InBi (indium bismuthide) (P4/nmm) / r2SCAN+rVV10 / depth of a free layer's highest filled level below the vacuum's: 4.22 eV / step in the vacuum level across a free layer: 0.00 eV / calculated excess of a free layer's band gap over the crystal's: 0.00 eV / net moment of a free layer: 0 μB per nm² / exfoliation energy: 33.1 meV/Å²